| Crystal | Space group | Method | Result |
|---|---|---|---|
| Rh2(SeO3)3 | P63/m | DFT-r2SCAN | elastic modulus c11 55.6 GPa; elastic modulus c12 25.7 GPa; elastic modulus c13 27.1 GPa; elastic modulus c33 114 GPa; elastic modulus c44 30.5 GPa |
| Sr5Ge2As | I4/mcm | DFT-r2SCAN | elastic modulus c11 79.4 GPa; elastic modulus c12 15.8 GPa; elastic modulus c13 20.1 GPa; elastic modulus c33 51.1 GPa; elastic modulus c44 24.4 GPa; elastic modulus c66 30.6 GPa |
| Hf2PdAl3 | P63/mmc | DFT-r2SCAN | elastic modulus c11 256 GPa; elastic modulus c12 76.1 GPa; elastic modulus c13 80.9 GPa; elastic modulus c33 274 GPa; elastic modulus c44 89.3 GPa |
| Cu2MgV2O8 | P21/c | DFT-r2SCAN | elastic modulus c11 220 GPa; elastic modulus c12 76.4 GPa; elastic modulus c13 67.1 GPa; elastic modulus c22 149 GPa; elastic modulus c23 77.3 GPa; elastic modulus c33 125 GPa |
| Ti2Si3 | Fmmm | DFT-r2SCAN | elastic modulus c11 237 GPa; elastic modulus c12 92.4 GPa; elastic modulus c13 47.5 GPa; elastic modulus c22 274 GPa; elastic modulus c23 99.8 GPa; elastic modulus c33 261 GPa |
| Ti2Ta2Nb3 | C2/m | DFT-r2SCAN | elastic modulus c11 206 GPa; elastic modulus c12 133 GPa; elastic modulus c13 136 GPa; elastic modulus c22 221 GPa; elastic modulus c23 119 GPa; elastic modulus c33 210 GPa |
| CrSbSe3 | P21/m | r2SCAN+rVV10 | elastic modulus c11 88.5 GPa; elastic modulus c12 27.9 GPa; elastic modulus c13 17.0 GPa; elastic modulus c22 103 GPa; elastic modulus c23 16.7 GPa; elastic modulus c33 39.4 GPa |
| MnSnSe3 | P21/m | r2SCAN+rVV10 | elastic modulus c44 6.7 GPa; elastic modulus c55 11.0 GPa; elastic modulus c66 33.3 GPa; elastic modulus c15 3.1 GPa; elastic modulus c25 -3.4 GPa; elastic modulus c35 0.6 GPa |
| RbMoO2(AsO4) | Fddd | DFT-r2SCAN | elastic modulus c11 55.5 GPa; elastic modulus c12 20.0 GPa; elastic modulus c13 43.2 GPa; elastic modulus c22 54.8 GPa; elastic modulus c23 26.0 GPa; elastic modulus c33 95.4 GPa |
| NaClO2·3H2O | P-1 | r2SCAN+rVV10 | elastic modulus c11 29.9 GPa; elastic modulus c12 13.4 GPa; elastic modulus c13 17.0 GPa; elastic modulus c22 34.0 GPa; elastic modulus c23 15.0 GPa; elastic modulus c33 30.2 GPa |
| MnInO3 | P63cm | r2SCAN+U | elastic modulus c11 244 GPa; elastic modulus c12 157 GPa; elastic modulus c13 136 GPa; elastic modulus c33 321 GPa; elastic modulus c44 98.8 GPa |
| Zn2TeS | Cm | DFT-r2SCAN | elastic modulus c44 36.0 GPa; elastic modulus c55 31.2 GPa; elastic modulus c66 23.1 GPa; elastic modulus c15 2.9 GPa; elastic modulus c25 8.2 GPa; elastic modulus c35 -12.8 GPa |
| Sc3Zr2Co2 | C2/m | DFT-r2SCAN | elastic modulus c46 3.6 GPa |
| MoCoPt6 | C2/m | DFT-r2SCAN | elastic modulus c44 152 GPa; elastic modulus c55 78.7 GPa; elastic modulus c66 130 GPa; elastic modulus c15 -12.3 GPa; elastic modulus c25 -14.7 GPa; elastic modulus c35 25.4 GPa |
| Y2Pt3Si | R-3m | DFT-r2SCAN | elastic modulus c11 300 GPa; elastic modulus c12 95.3 GPa; elastic modulus c13 101 GPa; elastic modulus c33 295 GPa; elastic modulus c44 54.0 GPa; elastic modulus c14 -5.7 GPa |
| K2EuNb5O15 | Pbam | DFT-r2SCAN | elastic modulus c11 279 GPa; elastic modulus c12 80.2 GPa; elastic modulus c13 79.5 GPa; elastic modulus c22 285 GPa; elastic modulus c23 99.8 GPa; elastic modulus c33 373 GPa |